Computed values

Within DFT (r2SCAN), Pt<sub>2</sub>MnAl (I4/mmm, No. 139) is found to have a calculated bandgap energy of 0.0 eV.